formula & space group & method & average volume per atom [Å³/atom] \\
\hline
BiLiRb$_{2}$Br$_{6}$ & #225 & r²SCAN+rVV10 & 33 \\
MnCsBr$_{4}$ & #148 & r²SCAN+U & 35 \\
SnTi$_{2}$MgO$_{6}$ & #148 & r²SCAN & 13 \\
BiYRb$_{2}$S$_{4}$ & #10 & HSE06+D3 & 27 \\
Ba$_{2}$MnO$_{4}$H & #4 & r²SCAN+rVV10 & 14 \\
Fe$_{2}$SiB$_{2}$ & #139 & r²SCAN & 9 \\
PdNaKC$_{2}$ & #156 & r²SCAN & 21 \\
Cs2NiAlO4 & I-4 & r²SCAN+U & 17 \\
Al$_{3}$Au$_{2}$CuSc$_{3}$ & #189 & r²SCAN & 18 \\
CsC2N3 & P1 & PBEsol & 18 \\
CdCuPd$_{2}$ & #123 & r²SCAN & 15 \\
RhNiCr & #15 & r²SCAN & 12 \\